Computed values

| crystal | space group | system | functional | remark | result |
|---|---|---|---|---|---|
| niobium molybdenum selenide (NbMoSe<sub>4</sub>) | - | nanosheet, biaxial strain ε<sub>∥</sub> = +0.8% | GGA-PBEsol | - | D(E) averaged from about 0.2 eV below to about 0.2 eV above E<sub>F</sub> 0.626 states/eV per atom; strain energy 1.215 meV atom⁻¹; average in-plane stress σ<sub>2D</sub> (+ tensile, − compressive) 0.919 N/m |
| Sn<sub>3</sub>Se<sub>5</sub>S | - | nanosheet | GGA-PBE | doubtful | VBM depth below vacuum 6.18 eV |
| MoSeTe | - | nanosheet | GGA-PBE | doubtful | electron affinity χ 4.23 eV |
| titanium platinum sulfide (TiPtS<sub>4</sub>) | P2/m, no. 10 | - | PBE+D3(BJ) | doubtful: the gap is so narrow that the bands may be inverted | orientationally averaged effective hole mass (harmonic average) 0.431 m_0 |
| yttrium niobium indium carbide (YNbInC) | P6<sub>3</sub>mc, no. 186 | - | r²SCAN | - | D(E) averaged from about 0.2 eV below to about 0.2 eV above E<sub>F</sub> 0.342 states/eV per atom |
| Mg2AsBr | R3m | - | PBE+D3(BJ) | - | lattice parameter a 4.365 Å; c-axis length 20.30 Å; calculated density 3.026 g/cc; mean nearest-neighbour distance 2.552 Å |
| intermetallic Li<sub>4</sub>Pd<sub>3</sub>AuPb<sub>4</sub> | C222, no. 21 | - | r²SCAN | doubtful: it includes the strain energy of another functional's geometry | formation energy from the elements -0.36 eV per atom |
| CaLuB<sub>6</sub>C<sub>6</sub> | R3m, no. 160 | - | PBE+D3 | doubtful: it includes the strain energy of another functional's geometry | formation energy from the elements -0.07 eV per atom |
| intermetallic CoPtAl | F-43m, no. 216 | - | DFT-LDA | - | D(E) averaged from about 0.2 eV below to about 0.2 eV above E<sub>F</sub> 1.283 states/eV per atom; mean carrier speed at the Fermi energy 2.261 10⁵ m/s; spin polarization P close to the Fermi level -68.47 %; largest single-site spin moment (m<sub>max</sub>) 1.528 μ_B |
| tungsten molybdenum nitride (WMoN<sub>2</sub>) | P3m1, no. 156 | pressurized to 4 GPa | GGA-PBEsol | - | average volume per atom 9.8 Å³/atom |
| Zn<sub>4</sub>GeSiO<sub>8</sub> | I-4, no. 82 | shear strain of +2.4% between the [001] and [100] directions | rigid-ion Morse (force field) | - | strain energy 1.457 meV atom⁻¹; shear stress component 1.663 GPa |
| scandium indium nitride (ScInN<sub>2</sub>) | P-3m1, no. 164 | - | PET-OMAD-S (machine-learned potential) | - | average volume per atom 11.8 Å³/atom |
| lanthanum ruthenium silicide (LaRu<sub>2</sub>Si<sub>2</sub>) | I4/mmm, no. 139 | - | GGA-PBEsol | - | average volume per atom 17.4 Å³/atom |
| intermetallic ZrMoCr<sub>4</sub> | P-3m1, no. 164 | - | GGA-PBE | - | average volume per atom 14.1 Å³/atom |
| tantalum niobium carbide (Ta<sub>4</sub>Nb<sub>3</sub>C<sub>7</sub>) | R3m, no. 160 | (0001) in-plane biaxial strain of -1% | GGA-PBEsol | - | average volume per atom 10.8 Å³/atom |
| intermetallic NaCu<sub>2</sub> | Fd-3m, no. 227 | - | DFT-LDA | - | average volume per atom 14.3 Å³/atom |